| formula | space group | system | method | density of states within about 0.4 eV of the Fermi level [states/eV per atom] | spin polarisation near the Fermi level [%] | net spin moment of the cell [μB] | largest spin moment on one atom [μB] |
|---|---|---|---|---|---|---|---|
| calcite-type TiBO3 | R-3c | neutral N interstitial, 40-atom cell | r2SCAN | 0.232 | 96.96 | 5 | 0.726 |